Task: estimate the PBE+D3(BJ) result for aluminium nitride (110) (space group Fm-3m) (8.6 Å thick layer).
Answer: surface energy σ 3.81 J/m2

Task: estimate the PET-OMAD-S (machine-learned potential) result for Na4OBr2 (001) (space group I4/mmm) (21.8 Å thick layer).
Answer: surface energy σ 0.17 J/m2

Q: What does DFT (PBE) give for Hf2ZrTa3N6 (10-10) (space group P-62m) (13.7 Å thick layer)?
A: The surface energy σ is 2.35 J/m2.

Q: What does DFT (PBE) give for CsCl-type nickel monoaluminide (110) (10.2 Å thick layer)?
A: The surface energy σ is 1.57 J/m2.

Task: estimate the DFT (PBEsol) result for Ti4C3N (11-20) (space group R-3m) (7.6 Å thick layer) (remark: doubtful: it includes the strain energy of another functional's geometry).
Answer: surface energy σ 3.67 J/m2

Q: What does DFT (PBEsol) give for Cd2P3I (001) (space group C2/c) (7.4 Å thick layer)?
A: The surface energy σ is 0.69 J/m2.

Task: estimate the PET-OMat-S (machine-learned potential) result for the (100) surface of Co2Al3 (space group C2/m) (14.8 Å film) (remark: doubtful: the cells may differ in a second way, such as a distortion that only some of them made, so their differences needn't come from the stated change).
Answer: surface energy σ 0.81 J/m2

Task: estimate the WC result for the (110) surface of rock-salt YSb (space group Fm-3m) (13.0 Å film) (remark: doubtful: it includes the strain energy of another functional's geometry).
Answer: surface energy σ 1.16 J/m2

Task: estimate the PET-OMat-S (machine-learned potential) result for ordered InP0.5Sb0.5 (11-20) (space group R3m) (8.9 Å thick layer).
Answer: surface energy σ 0.35 J/m2

Task: estimate the AM05 result for the (100) surface of HgZn4Se4Te (space group Imm2) (4.2 Å film) (remark: doubtful: it includes the strain energy of another functional's geometry).
Answer: surface energy σ 0.26 J/m2

Q: What does PET-OMAD-S (machine-learned potential) give for the (11-20) surface of GeSiCSn (space group R3m) (5.6 Å film)?
A: The surface energy σ is 1.23 J/m2.

Task: estimate the DFT (PBEsol) result for α-cristobalite silicon(IV) oxide (001) (7.0 Å thick layer).
Answer: surface energy σ 2.05 J/m2
In experiments on SiO2 (amorphous), the mean surface energy is 0.259 J/m² (296 K, surface in air, HF solution calorimetry).

Q: What does MACE-MPA-0 (machine-learned potential) give for ordered Y2Se0.5S0.5Te2 (100) (space group Imm2) (6.7 Å thick layer)?
A: The surface energy σ is 0.59 J/m2.

Q: What does r2SCAN+D3(BJ)-ATM give for ordered Sr0.5Ca0.5Zn2P2 (010) (space group C2/m) (6.0 Å thick layer)?
A: The surface energy σ is 0.98 J/m2.

Q: What does MACE-MPA-0 (machine-learned potential) give for yttrium orthoniobate (100) (space group P21) (5.2 Å thick layer)?
A: The surface energy σ is 0.81 J/m2.

Task: estimate the DFT (PBEsol) result for the (001) surface of VSi2 (space group Fddd) (6.2 Å film) (remark: doubtful: it includes the strain energy of another functional's geometry).
Answer: surface energy σ 2.29 J/m2